[a learned potential, harmonic, on a structure that the potential relaxed and DFT didn't] Ta5NiH4 (tantalum nickel hydride) (P-4m2), element: H: lowest optical phonon at Γ (negative if imaginary) by a learned potential = 61 cm⁻¹, highest phonon at Γ without the LO shift by a learned potential = 1549 cm⁻¹, lowest phonon among the waves that double the cell (negative if imaginary) by a learned potential = 25 cm⁻¹, most imaginary phonon (negative, or 0 if there is none) by a learned potential = 0 cm⁻¹, top of the phonon spectrum by a learned potential = 1573 cm⁻¹, mean phonon frequency by a learned potential = 623 cm⁻¹
[PBEsol, harmonic] KNaAl2Se4 (potassium sodium aluminum selenide) (I422), element: Na: lowest optical phonon at Γ (negative if imaginary) by PBEsol = 49 cm⁻¹, highest phonon at Γ without the LO shift by PBEsol = 398 cm⁻¹, lowest phonon among the waves that double the cell (negative if imaginary) by PBEsol = 36 cm⁻¹, most imaginary phonon (negative, or 0 if there is none) by PBEsol = 0 cm⁻¹, top of the phonon spectrum by PBEsol = 423 cm⁻¹, mean phonon frequency by PBEsol = 167 cm⁻¹
[r2SCAN, quasi-harmonic to first order] ScCoB2 (scandium cobalt boride) (Pnma): mean linear thermal expansion at 300 K by r2SCAN = 7.1 10⁻⁶/K, mean linear thermal expansion from 300 to 1000 K by r2SCAN = 8.8 10⁻⁶/K, mean Grüneisen parameter at 300 K by r2SCAN = 1.43, thermal pressure coefficient at 300 K by r2SCAN = 4.17 MPa/K
[r2SCAN+rVV10] BaAg2SiSe4 (I222): density = 5.61 g/cm³, energy above competing phases = -13 meV/atom, cohesive energy = 3.94 eV/atom [expt.: BaAg2SiSe4 (tetragonal, I-42m): density = 5.631 g/cm³ (calculated from X-ray cell)]
[r²SCAN] Si4O5(PO4)2 (P-1): formation energy = -2.69 eV per atom
[r²SCAN] ZrO(SO4) (P4/nmm): static dielectric constant = 31.1
[full matrix elements in PBEsol, on HSE06's bands] RbInO2 (rubidium indium oxide) (R-3m), carriers: electrons: electron mobility from full matrix elements = 160 cm²/(V s)
[r²SCAN] K2Pb2S3 (potassium lead sulfide) (C2/c): net magnetic moment = 0.00 μB per atom
[HSE06 with spin-orbit coupling] PbTeI6 (R3): excess of the least direct gap over the band gap with spin-orbit coupling in HSE06 = 0.10 eV, valley splitting of the valence edge in HSE06 = 119 meV
[r²SCAN] Ba2ThPoO6 (P2_1/c): electron mass in the lightest direction = 0.65 mₑ, electron mass in the heaviest direction = 0.93 mₑ, density-of-states mass of the electrons = 0.71 mₑ, electrons' distance to the next band at their edge = 0.34 eV, electrons' least distance to the next band, among the states near their edge = 0.28 eV, distance from the electrons' edge to the other spin's = 0.00 eV
[r2SCAN+D4] LiAuS (Fddd): density = 6.97 g/cm³, energy above competing phases = -8 meV/atom
[r²SCAN] Sr3Au2O6 (P1): density = 6.82 g/cm³, energy above competing phases = 135 meV/atom, cohesive energy = 4.42 eV/atom